With RPBE ΔSCF on r2SCAN+rVV10 geometries, we obtain for an I atom (bonded to Hf, and to 2 Ir of the surface; one of 2 alike) of intact adsorbed HfI4 on 0.25 ML O(fcc)/Ir(111)-(2×2) (surface coverage 0.98 nm⁻²) (remark: its lab check passed, but had no case like this; partly dissociated, with a bond stretched by over 18%; at best metastable, as a reacted form is lower; a bond of the surface opens) an I 3d5/2 core-electron binding energy (CEBE) from EF on a scale anchored to one measured line of 619.50 eV.

Calculations on cyclo[CH(SiI2)CHCHCHCH] adsorbate on the Ni-terminated δ-Ni2Si(100) facet (axes b < a < c) with rev-vdW-DF2 yield a q_Bader(ads) of -0.25 e, a work function shift on adsorption at 1 adsorbate per 1.05 nm² of -0.34 eV and an upper end of the adsorbate's harmonic vibrational spectrum of 3064 cm^-1.

With one-shot HSE06 on r2SCAN+rVV10 orbitals and geometries, we obtain for a free-standing (001) film of 6 cation layers cut from antipolar orthorhombic (Pbca) Hf0.5Zr0.5O2 (indexed on a 10.0 × 5.2 × 5.1 Å cell, Hf and Zr in alternate planes, with 2 H2O taken up on each face per 53 Å² cell) (remark: the same calculation in r2SCAN+rVV10 missed its lab check) a surface energy σ (mean of both faces, relative to the crystal and free H2O at 0 K) of 0.4 J m⁻² and a ΔE per adsorbed H2O with respect to the clean film (negative when adsorption is favored) of -2.153 eV.

With optB88-vdW//rev-vdW-DF2, we obtain for the reaction NH3* + Cl* → NH2* + HCl* on Mo/Si-terminated tetragonal MoSi2(110) (remark: the same calculation in rev-vdW-DF2 missed its lab check) an E_act vs. separately adsorbed reactants of 1.58 eV.

With DFT-r2SCAN, we obtain for Y-doped wurtzite GaN with Y on 16.7% of cation sites ((0001) film, in-plane biaxial strain -2%, a single quasi-random Ga40Y8N48 configuration) (remark: not checked against measurements) a piezoelectrically stiffened longitudinal sound velocity along the c axis of 7.35 km s⁻¹.

Calculations on an isolated pair of neutral B and Sb atoms (lowest electronic state found, the interaction energy over the bare nuclei's repulsion) with scalar-relativistic r2SCAN (remark: not checked against measurements) yield a screening function χ at an internuclear separation of 0.9 Å of 0.0181, a screening function χ at an internuclear separation of 1 Å of 0.0130, a screening function χ at an internuclear separation of 1.1 Å of 0.00925, a screening function χ at an internuclear separation of 1.2 Å of 0.00640, a screening function χ at an internuclear separation of 1.3 Å of 0.00418 and a screening function χ at an internuclear separation of 1.4 Å of 0.00247.

Calculations on the reaction MoO2Cl2 → MoO2Cl* + Cl* at a full inhibitor layer of hexafluoroacetylacetone (enol) (bound by Hhfac → C5HO2F6* + ½ H2; 2.8 per nm²) on bare TiN(100) (1.78 nm² cell, gas at 10 Pa) with transition-state theory on rev-vdW-DF2//r2SCAN+rVV10 (remark: not checked against measurements; an unconfirmed saddle; with estimated vibrations) yield a log10 of the backward rate constant (s⁻¹) at 400 °C of 11.2.

Calculations on the gas-phase dissociative electron attachment e⁻ + c-C5F10 → C5F9⁻ (SMILES F[C]1C(F)(F)C(F)(F)C(F)(F)C1(F)F) + F (parent molecule: decafluorocyclopentane) with B2GP-PLYP-D3(BJ)//ωB97X-D3(BJ) (remark: not checked against measurements) yield a thermodynamic energy threshold E_thr at 0 K of 1.54 eV.

Calculations on BF3 adsorbed on amorphous InGaZnO4 with 6.9 OH per nm² (coverage 0.86 per nm², intact) with r2SCAN+rVV10 (remark: partly dissociated, with a bond stretched by over 18%; one small patch, and a learned potential made the glass; the surface is metastable, as it has a lower form; a bond of the surface opens) yield a closest bonding distance of adsorbate F to surface Ga of 1.90 angstrom, a closest bonding distance of adsorbate B to surface O of 1.42 angstrom, a shortest hydrogen bond donated by surface O-H groups, H···F distance of 1.80 angstrom and a largest change in B–F bond distance upon adsorption of 0.273 angstrom.

Calculations on a substrate-free ZrO2 film with a thickness of 6 cation layers, cut parallel to the (010) plane of the polar Pca21 crystal (polar axis: c, adsorbed HF: 2 per face, cell area: 27 Å²) with HSE06 on r2SCAN+rVV10 geometries (remark: not checked against measurements) yield a surface energy σ (mean of both faces, relative to the crystal and free HF at 0 K) of -0.7 J m⁻², a relative energy (references: bulk monoclinic P21/c and free HF, 0 K) of -144.6 meV per cation, an energy of the parent bulk crystal relative to the bulk monoclinic (P21/c) phase of 62.7 meV per cation and a ΔE per adsorbed HF with respect to the clean film (negative when adsorption is favored) of -2.082 eV.

Calculations on an isolated Mn adatom on Ru(0001) (no reaction with the surface) with DFT-PBEsol (remark: the same calculation in r2SCAN+rVV10 missed its lab check) yield an E_bind vs. free atom (> 0 if bound) of 3.99 eV.

With DFT-HSE06, we obtain for Ga on Ge's site in rutile GeO2 (space group P42/mnm) (in its lowest form at each charge) (remark: the supercell may bias an open shell's anisotropy; not checked against measurements) a dE_f/dε for biaxial strain in the (001) plane, tension positive, q = 0 of -72 meV/% and a strain coefficient of the formation energy for uniaxial stress along [100], tension positive, charge state q = 0 of -20 meV/%.

Calculations on an oxygen vacancy paired with a fluorine dopant on an oxygen site in theta-Al2O3 (lowest-energy configuration for each charge state) with DD-r2SCAN (remark: the supercell may bias an open shell's anisotropy; not checked against measurements) yield a lowest principal value of the force dipole tensor at defect charge q = 0 (positive when it dilates the crystal) of -5.2 eV, a middle principal value of the elastic dipole tensor Pij at q = 0 (positive = expands the crystal) of 3.2 eV and a P1 in the 0 charge state (elastic dipole principal values ordered P1 ≥ P2 ≥ P3, positive for dilatation of the crystal) of 6.5 eV.

With DFT-r2SCAN, we obtain for an In atom (bonded to 5 O; 3.75 Å from the defect) at an O vacancy holding one H (charge -1; as H on metal; the missing O was bonded to 3 In and 1 Ga; nearest metals In at 2.0 Å, Ga at 2.1 Å, In at 2.5 Å, In at 3.3 Å and In at 3.6 Å) in amorphous In-Ga oxide (In:Ga = 3:1) (remark: such values missed their lab check, which had only other elements; a learned potential made the glass; it may ionize in a larger cell; metals trap two of the electrons, and in HSE06 such forms are almost never as stable as charge +1; includes a lasting rearrangement of the glass) a ¹¹⁵In NQCC (C_Q) of 90 MHz and an asymmetry parameter of the nuclear quadrupole interaction of 0.24.

With G₀W₀@r2SCAN + r2SCAN relaxation energies, we obtain for an antimony dopant on an aluminum site in zincblende AlAs (space group F-43m, cubic) (remark: not converged with the cell's size; not checked against measurements) a (+1/+2) double donor level above the valence band of 1.05 eV and a (0/+1) donor level above the valence band of 1.56 eV.

With HSE06 on r2SCAN+rVV10 geometries, we obtain for a (111)-oriented SrTiO3/LaScO3 perovskite superlattice (2/2 cation-layer stacking, stress-free) (remark: not checked against measurements) an excess energy over a mechanical mixture of 0.5 perovskite SrTiO3 and 0.5 perovskite LaScO3 of 39.9 meV per formula unit.